With LDA, we obtain for In2AlGaS4 (C2, monoclinic) an energy of mixing from InAlS2 and InGaS2 in the C2 structure of 1.043 meV/atom.